Computed values

Calculations on O vacancy decorated with 2 F atoms near the amorphous HfO$_{2}$/amorphous SiO$_{2}$ interface (z = 5.5 Å into amorphous HfO$_{2}$, with z = 0 at interface 1) with HSE06 (remark: one site in one model; not checked against measurements) yield a binding energy (positive if bound) relative to 2 separate atoms of interstitial F 4.7 Å into the amorphous HfO2 (Fermi level at the CBM of amorphous HfO2) of -0.70 eV.